Computed values

## pristine W(110), tetrakis(dimethylamido)hafnium adsorbed on a full inhibitor layer of aniline (bound by aniline → C6H6N* + ½ H2; 2.7 per nm²), less one molecule per cell,, lateral cell area 1.48 nm², under 10 Pa of gas
transition-state theory on r2SCAN+rVV10 results
remark: not checked against measurements; with estimated vibrations
log10 of the fractional coverage of physisorbed or chemisorbed intact molecules in equilibrium with the gas at 250 °C, not counting reactions: -5.7

## pristine Ru(0001), bis(cyclopentadienyl)cobalt adsorbed on a full inhibitor layer of aniline (bound by aniline → C6H6N* + ½ H2; 1.9 per nm²), lateral cell area 1.57 nm², under 10 Pa of gas
transition-state theory on r2SCAN+rVV10 results
remark: not checked against measurements; with estimated vibrations
log10 of the fractional coverage of physisorbed or chemisorbed intact molecules in equilibrium with the gas at 250 °C, not counting reactions: -3.7

## bare Cu(111), tricarbonyl(trimethylenemethane)ruthenium adsorbed on a full inhibitor layer of 1-hexene (bound by BuCHCH2 → C6H11* + ½ H2; 2.7 per nm²), less one molecule per cell,, 1.48 nm² cell, gas at 10 Pa
transition-state theory on optB88-vdW//r2SCAN+rVV10 results
remark: not checked against measurements; the inhibitors move aside, over an unknown barrier; with estimated vibrations
log10 of the fractional coverage of physisorbed or chemisorbed intact molecules in equilibrium with the gas at 250 °C, not counting reactions: -8.6

## clean (100) surface of TiN, bis(ethylcyclopentadienyl)ruthenium adsorbed on a full inhibitor layer of phenylphosphonic acid (bound by PhPO3H2 → PC6H6O3* + ½ H2; 4.5 per nm²), less one molecule per cell,, lateral cell area 1.78 nm², under 10 Pa of gas
transition-state theory on optB88-vdW//r2SCAN+rVV10 results
remark: not checked against measurements; with estimated vibrations
log10 of the fractional coverage of physisorbed or chemisorbed intact molecules in equilibrium with the gas at 250 °C, not counting reactions: -6.1

## amorphous SiO2 with a methylated surface, used as a model of SiOCH, having 2.8 Si-CH3 and 1.4 OH per square nanometer, tris(dimethylamino)silane adsorbed on a full inhibitor layer of (dimethylamino)trimethylsilane (bound by SiMe3(NMe2) + H* → SiC3H9* + C2H7N; 0.7 per nm²), lateral cell area 1.45 nm², under 10 Pa of gas
transition-state theory on rev-vdW-DF2//r2SCAN+rVV10 results
remark: not checked against measurements; one patch of a glass that a learned potential made; the slab may have a lower form; with estimated vibrations
log10 of the fractional coverage of physisorbed or chemisorbed intact molecules in equilibrium with the gas at 250 °C, not counting reactions: -8.4

## non-crystalline HfO2 with 6.7 surface OH groups per square nanometer, tetrakis(dimethylamido)hafnium adsorbed on a full inhibitor layer of butanoic acid (bound by nPrCOOH + OH* → C4H7O2* + H2O; 5.0 per nm²), less one molecule per cell,, lateral cell area 1.19 nm², under 10 Pa of gas
transition-state theory on optB88-vdW//r2SCAN+rVV10 results
remark: not checked against measurements; one patch of a glass that a learned potential made; with estimated vibrations
log10 of the fractional coverage of physisorbed or chemisorbed intact molecules in equilibrium with the gas at 250 °C, not counting reactions: -5.1